Calculated properties

1. LiGeTaO5 (C2/c), (110) surface, ending in Ge over LiO2: r²SCAN surface formation energy 1.1 J/m²
2. La2Ti2O7 (P21), (100) surface, ending in TiO2 over TiO: r²SCAN surface formation energy 1.1 J/m²
3. orthorhombic discandium trisulfide (Sc2S3) (Fddd), (010) face, Sc2S3-terminated, with Sc2S3 beneath: r²SCAN surface formation energy 0.6 J/m²
4. monoclinic FeSbO2F2 (C2/c), (110) face, terminated by half a layer of F, with half a layer of Fe, F, half a layer of F and SbO beneath: r2SCAN+U surface formation energy 0.7 J/m²
5. anhydrite (CaSO4) (Cmcm), (100) surface, ending in O over CaSO2: r²SCAN surface formation energy 0.3 J/m²
6. Sc3Ni4Si4 (Immm), (121) surface, ending in Ni over Si: r²SCAN surface formation energy 1.7 J/m²
7. hexagonal yttrium iridium boride (YIr3B2) (P6/mmm), (0001) face, terminated by half a layer of YB2, with 3 Ir beneath: r²SCAN surface formation energy 2.3 J/m²
8. rhombohedral zinc nickel oxide (ZnNiO2) (R-3m), (10-14) face, ZnNiO2-terminated, with ZnNiO2 beneath: r2SCAN+U surface formation energy 1.0 J/m²
9. tetragonal strontium nickel antimonide (SrNi2Sb2) (I4/mmm), (001) face, terminated by half a layer of Sr, with Sb beneath: r²SCAN surface formation energy 0.7 J/m²
10. InAsS (P21/m), (100) surface, ending in S over In: r2SCAN+rVV10 surface formation energy 0.5 J/m²
11. orthorhombic strontium aluminum arsenide (Sr3AlAs3) (Cmce), (100) face, terminated by 2 Sr, with 2 As beneath: r2SCAN+rVV10 surface formation energy 0.6 J/m²
12. SrAg2S2 (P-3m1), (10-12) surface, ending in S over Ag: r²SCAN surface formation energy 0.5 J/m²
13. ScZn2 (P63/mmc), (10-11) surface, ending in half a plane of Zn over ScZn: r²SCAN surface formation energy 1.5 J/m²
14. tetragonal intermetallic CaGa4 (I4/mmm), (101) face, terminated by half a layer of Ca, with Ga beneath: r²SCAN surface formation energy 0.7 J/m²
15. orthorhombic lanthanum nickel silicide (LaNiSi2) (Cmcm), (110) face, La-terminated, with Si beneath: r²SCAN surface formation energy 1.4 J/m²
16. hexagonal calcium iridate (CaIrO3) (P6322), (10-10) face, Ca-terminated, with 2 O beneath: r²SCAN surface formation energy 0.8 J/m²